Relaxed structures from a DFT study of the recoil ejection of F from the surface of GaN(0001), with three F for every four top Ga atoms

They can include metastable forms, forms that only their symmetry keeps from distorting, and reference structures, such as a clean host or a free molecule. Many lattices were held, and may come from another functional. Learned potentials proposed many of the starting structures, and made any amorphous part.

A slab (9 F, 48 Ga, 9 H and 48 N atoms), relaxed in r2SCAN with the first 57 atoms held:
114
Lattice="11.0056 0 0 -5.5028 9.5311 0 0 0 25.2" pbc="T T F"
H 1.827 0.012 2
H -0.903 1.589 2
H 1.827 3.165 2
H 7.33 3.189 2
H 4.599 4.766 2
H 7.33 6.342 2
H 1.827 6.366 2
H -0.904 7.943 2
H 1.827 9.519 2
N 7.339 0.003 3.02
N 4.586 1.589 2.953
N 10.085 1.589 3.02
N 1.836 3.18 3.02
N 7.339 3.174 3.02
N -0.917 4.766 2.953
N 4.582 4.766 3.02
N -3.667 6.357 3.02
N 1.836 6.351 3.02
N -0.921 7.943 3.02
N 4.586 7.943 2.953
N -3.667 9.528 3.02
Ga 3.708 0.068 3.603
Ga 0.917 1.589 3.64
Ga 6.341 1.589 3.603
Ga 3.708 3.109 3.603
Ga -1.795 3.245 3.603
Ga 0.838 4.766 3.603
Ga 6.42 4.766 3.64
Ga -1.795 6.286 3.603
Ga 3.708 6.422 3.603
Ga 0.917 7.943 3.64
Ga 6.341 7.943 3.603
Ga 3.708 9.463 3.603
N 3.668 0 5.559
N 9.171 0 5.559
N 0.917 1.589 5.559
N 6.42 1.589 5.559
N -1.834 3.177 5.559
N 3.669 3.177 5.559
N 0.917 4.766 5.559
N 6.42 4.766 5.559
N -1.834 6.354 5.559
N 3.669 6.354 5.559
N -4.586 7.943 5.559
N 0.917 7.943 5.559
Ga 1.834 0 6.197
Ga 7.337 0 6.197
Ga -0.917 1.589 6.197
Ga 4.586 1.589 6.197
Ga 1.834 3.177 6.197
Ga 7.337 3.177 6.197
Ga -0.917 4.766 6.197
Ga 4.586 4.766 6.197
Ga -3.668 6.354 6.197
Ga 1.834 6.354 6.197
Ga -0.917 7.943 6.197
Ga 4.586 7.943 6.197
N 4.612 1.595 8.126
N 1.825 3.149 8.125
N -0.935 4.746 8.126
N 4.57 4.785 8.124
N -3.677 6.377 8.124
N -0.888 7.937 8.124
N 1.83 0.002 8.157
N -0.914 1.59 8.191
N 7.337 3.177 8.157
N 1.834 6.359 8.157
N 4.586 7.942 8.192
N 1.832 9.529 8.19
Ga 3.69 0 8.725
Ga 3.669 3.177 8.72
Ga 0.906 4.747 8.725
Ga 6.409 4.785 8.731
Ga -1.834 6.354 8.72
Ga 9.172 0 8.849
Ga 0.926 1.582 8.847
Ga 6.421 1.599 8.84
Ga 9.161 3.182 8.84
Ga 3.659 6.351 8.84
Ga -4.577 7.949 8.84
Ga 0.919 7.932 8.846
N 3.787 0 10.624
N 3.668 3.178 10.627
N 0.858 4.662 10.625
N 6.36 4.869 10.629
N -1.834 6.355 10.627
N 9.171 0 10.834
N 6.419 1.644 10.845
N 9.123 3.206 10.847
N 3.621 6.324 10.845
N 0.916 7.887 10.85
N -4.536 7.968 10.845
N 0.967 1.562 10.852
Ga 4.535 1.633 11.341
Ga 1.899 3.199 11.344
Ga 4.571 4.699 11.344
Ga -0.93 4.832 11.342
Ga -3.603 6.333 11.345
Ga -0.968 7.899 11.343
Ga 7.317 0.001 11.434
Ga -0.908 1.605 11.434
Ga 7.235 3.352 11.416
Ga 1.733 6.178 11.416
Ga 4.596 7.924 11.429
Ga -3.466 9.53 11.416
F 3.118 1.436 12.692
F 5.458 3.564 12.69
F 2.441 4.535 12.69
F 7.943 5.005 12.691
F -0.045 5.965 12.691
F -2.393 8.099 12.69
F 7.009 0.006 13.193
F -0.761 1.868 13.194
F 4.747 7.661 13.189
